P21/c HfO₂ with 12.5% of the cations replaced by Gd, charge-balanced by O vacancies at 3.12% site concentration (-2% biaxial strain relative to the polar phase's (001) plane, lowest-energy orientation for this phase, one Hf₂₈Gd₄O₆₂ SQS cell) was studied in DFT-PBEsol (remark: not checked against measurements), where its smallest pseudocubic lattice constant equals 4.962 angstrom, its pseudocubic lattice parameter bpc, with apc ≤ bpc ≤ cpc equals 5.145 angstrom and its longest pseudocubic lattice parameter equals 5.391 angstrom. Within DFT-r2SCAN, Ca-substituted Pbca Hf₀.₅Zr₀.₅O₂ (antipolar orthorhombic), Ca/(all cations) = 3.12%, compensating O vacancy site fraction = 1.56% (-2% biaxial strain relative to the polar phase's (001) plane, lowest-energy orientation for this phase, one Zr₁₆Hf₁₅CaO₆₃ SQS cell) (remark: not checked against measurements) is found to have a smallest pseudocubic lattice constant of 4.954 angstrom, a pseudocubic lattice parameter bpc, with apc ≤ bpc ≤ cpc of 5.164 angstrom and a longest pseudocubic lattice parameter of 5.268 angstrom. Within DFT-PBEsol, P42/nmc tetragonal HfO₂ containing 75% zirconium on the metal sites (unstressed, disorder represented by a single Zr₂₄Hf₈O₆₄ quasirandom cell) is found to have a smallest pseudocubic lattice constant of 5.063 angstrom, a pseudocubic lattice parameter bpc, with apc ≤ bpc ≤ cpc of 5.063 angstrom and a longest pseudocubic lattice parameter of 5.176 angstrom. vacancy-compensated Y-doped Pca2₁ ZrO₂, Y on 6.25% of cation sites and vacancies on 1.56% of O sites (0% biaxial strain relative to the polar phase's (001) plane, lowest-energy orientation for this phase, one Zr₃₀Y₂O₆₃ SQS cell) was studied in r2SCAN+rVV10 (remark: not checked against measurements), where its smallest pseudocubic lattice constant equals 5.076 angstrom, its pseudocubic lattice parameter bpc, with apc ≤ bpc ≤ cpc equals 5.112 angstrom and its longest pseudocubic lattice parameter equals 5.281 angstrom. Ce-doped antipolar orthorhombic Pbca ZrO₂ with 6.25% of the cation sites occupied by Ce (-3% biaxial strain relative to the polar phase's (111) plane, lowest-energy orientation for this phase, one Zr₃₀Ce₂O₆₄ SQS cell) was studied in r2SCAN+rVV10 (remark: not checked against measurements), where its smallest pseudocubic lattice constant equals 5.018 angstrom, its pseudocubic lattice parameter bpc, with apc ≤ bpc ≤ cpc equals 5.054 angstrom and its longest pseudocubic lattice parameter equals 5.217 angstrom. Gd-substituted Pbca ZrO₂ (antipolar orthorhombic), Gd/(all cations) = 6.25%, compensating O vacancy site fraction = 1.56% (+3% biaxial strain relative to the polar phase's (111) plane, lowest-energy orientation for this phase, one Zr₃₀Gd₂O₆₃ SQS cell) was studied in r2SCAN+rVV10 (remark: not checked against measurements), where its smallest pseudocubic lattice constant equals 5.152 angstrom, its pseudocubic lattice parameter bpc, with apc ≤ bpc ≤ cpc equals 5.154 angstrom and its longest pseudocubic lattice parameter equals 5.327 angstrom. Within DFT-PBEsol, P21/c Hf₀.₅Zr₀.₅O₂ with 6.25% of the cations replaced by Ga, charge-balanced by O vacancies at 1.56% site concentration (+1% biaxial strain relative to the polar phase's (001) plane, lowest-energy orientation for this phase, one Hf₁₅Zr₁₅Ga₂O₆₃ SQS cell) (remark: not checked against measurements) is found to have a smallest pseudocubic lattice constant of 5.073 angstrom, a pseudocubic lattice parameter bpc, with apc ≤ bpc ≤ cpc of 5.159 angstrom and a longest pseudocubic lattice parameter of 5.288 angstrom. yttrium–gadolinium co-doped tetragonal HfO₂ (P42/nmc), on 3.12% and 3.12% of cation sites respectively, with 1.56% of O sites vacant as compensation (unstressed, disorder represented by a single Hf₃₀YGdO₆₃ quasirandom cell) was studied in DFT-HSE06 (remark: not checked against measurements; the tetragonal cell is distorted, and is tetragonal only on average), where its smallest pseudocubic lattice constant equals 5.083 angstrom, its pseudocubic lattice parameter bpc, with apc ≤ bpc ≤ cpc equals 5.104 angstrom and its longest pseudocubic lattice parameter equals 5.183 angstrom. P21/c ZrO₂ with 6.25% of the cations replaced by Al, charge-balanced by O vacancies at 1.56% site concentration (+2% biaxial strain relative to the polar phase's (111) plane, lowest-energy orientation for this phase, one Zr₃₀Al₂O₆₃ SQS cell) was studied in DFT-PBEsol (remark: not checked against measurements), where its smallest pseudocubic lattice constant equals 4.954 angstrom, its pseudocubic lattice parameter bpc, with apc ≤ bpc ≤ cpc equals 5.114 angstrom and its longest pseudocubic lattice parameter equals 5.292 angstrom. antipolar orthorhombic (Pbca) ZrO₂ with Ge on 3.12% of cation sites and uncompensated O vacancies on 3.12% of O sites (unstressed, disorder represented by a single Zr₃₁GeO₆₂ quasirandom cell) was studied in r2SCAN+rVV10 (remark: not checked against measurements), where its smallest pseudocubic lattice constant equals 5.022 angstrom, its pseudocubic lattice parameter bpc, with apc ≤ bpc ≤ cpc equals 5.094 angstrom and its longest pseudocubic lattice parameter equals 5.264 angstrom. tetragonal (P42/nmc) Hf0.5Zr0.5O2 with Ca on 6.25% of the cation sites and compensating vacancies on 3.12% of the O sites (clamped to the polar phase's (111) plane at 0% biaxial strain, in its own lowest orientation, one quasi-random Hf15Zr15Ca2O62 cell) was studied in DFT (LDA) (remark: not checked against measurements; the tetragonal cell is distorted, and is tetragonal only on average), where its smallest pseudocubic lattice constant equals 5.043 angstrom, its pseudocubic lattice parameter bpc, with apc ≤ bpc ≤ cpc equals 5.055 angstrom and its longest pseudocubic lattice parameter equals 5.119 angstrom. m-HfO₂ (P21/c) (in-plane cell vectors of the polar phase's (111) plane scaled by -3% biaxial strain, own orientation of lowest energy) was studied in r2SCAN+rVV10 (remark: not checked against measurements; the monoclinic phase is strongly distorted), where its smallest pseudocubic lattice constant equals 5.005 angstrom, its pseudocubic lattice parameter bpc, with apc ≤ bpc ≤ cpc equals 5.126 angstrom and its longest pseudocubic lattice parameter equals 5.322 angstrom. Within DFT-r2SCAN, polar orthorhombic (Pca21) HfO2 with Mg on 3.12% of the cation sites and compensating vacancies on 1.56% of the O sites (clamped to the polar phase's (001) plane at -3% biaxial strain, in its own lowest orientation, one quasi-random Hf31MgO63 cell) (remark: not checked against measurements) is found to have a smallest pseudocubic lattice constant of 4.877 angstrom, a pseudocubic lattice parameter bpc, with apc ≤ bpc ≤ cpc of 5.082 angstrom and a longest pseudocubic lattice parameter of 5.297 angstrom. B-doped tetragonal (P42/nmc) Hf₀.₅Zr₀.₅O₂ with B on 6.25% of cation sites and compensating vacancies on 1.56% of O sites (unstressed, disorder represented by a single Hf₁₅Zr₁₅B₂O₆₃ quasirandom cell) was studied in DFT-r2SCAN (remark: not checked against measurements; the tetragonal cell is distorted, and is tetragonal only on average), where its smallest pseudocubic lattice constant equals 5.090 angstrom, its pseudocubic lattice parameter bpc, with apc ≤ bpc ≤ cpc equals 5.090 angstrom and its longest pseudocubic lattice parameter equals 5.172 angstrom. Within DFT (LDA), tetragonal (P42/nmc) ZrO₂ co-doped with 12.5 at.% Ga and 12.5 at.% Nb (cation basis) (unstressed, disorder represented by a single Zr₂₄Ga₄Nb₄O₆₄ quasirandom cell) (remark: not checked against measurements; the tetragonal cell is distorted, and is tetragonal only on average) is found to have a smallest pseudocubic lattice constant of 4.991 angstrom, a pseudocubic lattice parameter bpc, with apc ≤ bpc ≤ cpc of 4.993 angstrom and a longest pseudocubic lattice parameter of 5.157 angstrom. Within r2SCAN+rVV10, Gd-doped tetragonal (P42/nmc) Hf₀.₅Zr₀.₅O₂ with Gd on 6.25% of cation sites and compensating vacancies on 1.56% of O sites (-3% biaxial strain relative to the polar phase's (111) plane, lowest-energy orientation for this phase, one Hf₁₅Zr₁₅Gd₂O₆₃ SQS cell) (remark: not checked against measurements; the tetragonal cell is distorted, and is tetragonal only on average) is found to have a smallest pseudocubic lattice constant of 5.110 angstrom, a pseudocubic lattice parameter bpc, with apc ≤ bpc ≤ cpc of 5.120 angstrom and a longest pseudocubic lattice parameter of 5.211 angstrom. Within DFT-PBEsol, tetragonal (P42/nmc) ZrO2 (clamped to the polar phase's (111) plane at -3% biaxial strain, in its own lowest orientation) (remark: not checked against measurements; the tetragonal cell is distorted, and is tetragonal only on average) is found to have a smallest pseudocubic lattice constant of 5.131 angstrom, a pseudocubic lattice parameter bpc, with apc ≤ bpc ≤ cpc of 5.152 angstrom and a longest pseudocubic lattice parameter of 5.361 angstrom. P21/c HfO₂ with 6.25% of the cations replaced by Er, charge-balanced by O vacancies at 1.56% site concentration (0% biaxial strain relative to the polar phase's (111) plane, lowest-energy orientation for this phase, one Hf₃₀Er₂O₆₃ SQS cell) was studied in DFT-r2SCAN (remark: not checked against measurements; the monoclinic phase is strongly distorted), where its smallest pseudocubic lattice constant equals 5.083 angstrom, its pseudocubic lattice parameter bpc, with apc ≤ bpc ≤ cpc equals 5.190 angstrom and its longest pseudocubic lattice parameter equals 5.404 angstrom. Within DFT-r2SCAN, ZrO₂:Nb,N (P21/c monoclinic) with 12.5% cation-site Nb and 6.25% anion-site N (unstressed, disorder represented by a single Zr₂₈Nb₄O₆₀N₄ quasirandom cell) (remark: not checked against measurements) is found to have a smallest pseudocubic lattice constant of 5.132 angstrom, a pseudocubic lattice parameter bpc, with apc ≤ bpc ≤ cpc of 5.198 angstrom and a longest pseudocubic lattice parameter of 5.325 angstrom. vacancy-compensated Mg-doped Pca2₁ Hf₀.₅Zr₀.₅O₂, Mg on 3.12% of cation sites and vacancies on 1.56% of O sites (0% biaxial strain relative to the polar phase's (001) plane, lowest-energy orientation for this phase, one Zr₁₆Hf₁₅MgO₆₃ SQS cell) was studied in r2SCAN+rVV10 (remark: not checked against measurements), where its smallest pseudocubic lattice constant equals 5.038 angstrom, its pseudocubic lattice parameter bpc, with apc ≤ bpc ≤ cpc equals 5.075 angstrom and its longest pseudocubic lattice parameter equals 5.241 angstrom. Within DFT (LDA), Zn-substituted Pbca ZrO₂ (antipolar orthorhombic), Zn/(all cations) = 6.25%, compensating O vacancy site fraction = 3.12% (unstressed, disorder represented by a single Zr₃₀Zn₂O₆₂ quasirandom cell) (remark: not checked against measurements) is found to have a smallest pseudocubic lattice constant of 4.992 angstrom, a pseudocubic lattice parameter bpc, with apc ≤ bpc ≤ cpc of 5.057 angstrom and a longest pseudocubic lattice parameter of 5.166 angstrom. Within DFT-r2SCAN, P42/nmc tetragonal ZrO₂ containing 18.8% tin on the metal sites (unstressed, disorder represented by a single Zr₂₆Sn₆O₆₄ quasirandom cell) (remark: not checked against measurements) is found to have a smallest pseudocubic lattice constant of 5.098 angstrom, a pseudocubic lattice parameter bpc, with apc ≤ bpc ≤ cpc of 5.100 angstrom and a longest pseudocubic lattice parameter of 5.288 angstrom. Within DFT (LDA), aluminum and silicon co-doped monoclinic HfO₂ (P21/c) on 6.25% and 3.12% of cation sites respectively, with 1.56% of O sites vacant for charge compensation (unstressed, disorder represented by a single Hf₂₉Al₂SiO₆₃ quasirandom cell) (remark: not checked against measurements) is found to have a smallest pseudocubic lattice constant of 5.041 angstrom, a pseudocubic lattice parameter bpc, with apc ≤ bpc ≤ cpc of 5.086 angstrom and a longest pseudocubic lattice parameter of 5.229 angstrom. antipolar orthorhombic (Pbca) HfO₂ co-doped with 12.5 cat.% Gd and 12.5 cat.% Nb (unstressed, disorder represented by a single Hf₂₄Gd₄Nb₄O₆₄ quasirandom cell) was studied in DFT-r2SCAN (remark: not checked against measurements), where its smallest pseudocubic lattice constant equals 5.039 angstrom, its pseudocubic lattice parameter bpc, with apc ≤ bpc ≤ cpc equals 5.100 angstrom and its longest pseudocubic lattice parameter equals 5.254 angstrom. Within DFT-r2SCAN, tetragonal (P42/nmc) ZrO2 with Ba on 6.25% of the cation sites and compensating vacancies on 3.12% of the O sites (clamped to the polar phase's (001) plane at 0% biaxial strain, in its own lowest orientation, one quasi-random Zr30Ba2O62 cell) (remark: not checked against measurements; the tetragonal cell is distorted, and is tetragonal only on average) is found to have a smallest pseudocubic lattice constant of 5.072 angstrom, a pseudocubic lattice parameter bpc, with apc ≤ bpc ≤ cpc of 5.197 angstrom and a longest pseudocubic lattice parameter of 5.331 angstrom. Within DFT-r2SCAN, Ni-doped tetragonal (P42/nmc) ZrO₂ with Ni on 3.12% of cation sites and compensating vacancies on 1.56% of O sites (unstressed, disorder represented by a single Zr₃₁NiO₆₃ quasirandom cell) (remark: not checked against measurements) is found to have a smallest pseudocubic lattice constant of 5.089 angstrom, a pseudocubic lattice parameter bpc, with apc ≤ bpc ≤ cpc of 5.089 angstrom and a longest pseudocubic lattice parameter of 5.209 angstrom. Within DFT-HSE06, monoclinic (P21/c) ZrO2 with Ga on 3.12% of the cation sites and F on 1.56% of the anion sites (stress-free, one quasi-random Zr31GaO63F cell) (remark: not checked against measurements) is found to have a smallest pseudocubic lattice constant of 5.148 angstrom, a pseudocubic lattice parameter bpc, with apc ≤ bpc ≤ cpc of 5.183 angstrom and a longest pseudocubic lattice parameter of 5.332 angstrom. Within r2SCAN+rVV10, antipolar orthorhombic (Pbca) Hf0.5Zr0.5O2 with Ce on 9.38% of the cation sites (stress-free, one quasi-random Zr15Hf14Ce3O64 cell) is found to have a smallest pseudocubic lattice constant of 5.057 angstrom, a pseudocubic lattice parameter bpc, with apc ≤ bpc ≤ cpc of 5.110 angstrom and a longest pseudocubic lattice parameter of 5.265 angstrom. Within DFT (LDA), Y-doped tetragonal (P42/nmc) HfO₂ with Y on 12.5% of cation sites and compensating vacancies on 3.12% of O sites (unstressed, disorder represented by a single Hf₂₈Y₄O₆₂ quasirandom cell) (remark: the tetragonal cell is distorted, and is tetragonal only on average) is found to have a smallest pseudocubic lattice constant of 5.053 angstrom, a pseudocubic lattice parameter bpc, with apc ≤ bpc ≤ cpc of 5.055 angstrom and a longest pseudocubic lattice parameter of 5.070 angstrom. Ge-doped antipolar orthorhombic Pbca ZrO₂ with 6.25% of the cation sites occupied by Ge (+1% biaxial strain relative to the polar phase's (111) plane, lowest-energy orientation for this phase, one Zr₃₀Ge₂O₆₄ SQS cell) was studied in DFT-PBEsol (remark: not checked against measurements), where its smallest pseudocubic lattice constant equals 5.043 angstrom, its pseudocubic lattice parameter bpc, with apc ≤ bpc ≤ cpc equals 5.091 angstrom and its longest pseudocubic lattice parameter equals 5.255 angstrom. monoclinic (P21/c) ZrO2 with Zn on 3.12% of the cation sites and compensating vacancies on 1.56% of the O sites (clamped to the polar phase's (001) plane at 0% biaxial strain, in its own lowest orientation, one quasi-random Zr31ZnO63 cell) was studied in DFT-r2SCAN (remark: not checked against measurements), where its smallest pseudocubic lattice constant equals 5.070 angstrom, its pseudocubic lattice parameter bpc, with apc ≤ bpc ≤ cpc equals 5.280 angstrom and its longest pseudocubic lattice parameter equals 5.311 angstrom. Within DFT-PBEsol, monoclinic (P21/c) ZrO2 with Ce on 3.12% of the cation sites (stress-free, one quasi-random Zr31CeO64 cell) is found to have a smallest pseudocubic lattice constant of 5.143 angstrom, a pseudocubic lattice parameter bpc, with apc ≤ bpc ≤ cpc of 5.219 angstrom and a longest pseudocubic lattice parameter of 5.308 angstrom.